First-principles data

Ca₃YIn₄ (No. 123) by r2SCAN -> shear modulus 23.6 GPa, elastic modulus (E) 59.7 GPa, Poisson's ratio 0.27, density ρ 4.99 g/cm^3, inverse volume compressibility 42.5 GPa, A^U 3.4